DFT results

crystal & space group & case & functional & principal value of the isotropic elastic dipole tensor, P, for q = +1 and E$_{F}$ = E$_{VBM}$ (positive = expansive) [eV] \\
\hline
cubic InP & F$\bar{4}$3m & indium-site chromium, energetically preferred configuration in each charge state & HSE06 hybrid DFT & -5.0 \\